Calculated properties

formula, system, theory, remark, base-10 logarithm of the forward reaction rate constant in s⁻¹ at 200 °C, base-10 logarithm of the forward reaction rate constant in s⁻¹ at 300 °C, base-10 logarithm of the forward reaction rate constant in s⁻¹ at 400 °C
reaction Co(acac)2* → Co(CH3C(O)CHC(CH2)O)(acac)* + H* on Si-terminated CoSi2(111) precovered with 2.7 acac per nm², "1.49 nm² cell, acac: acetylacetonate", harmonic transition-state theory on optB88-vdW//rev-vdW-DF2, "the same calculation in rev-vdW-DF2 missed its lab check on clean surfaces' barriers; an adsorbed state may be short-lived; the barrier may be far too high, as the path may not begin at the reactant's lowest pose; the surface itself rearranges; the layer rearranges into a higher form than its reference, and a lower one may exist; the search may have missed a lower arrangement of the layer; may be too fast, as any rise to the separated fragments isn't counted", -6.2, -2.9, -0.6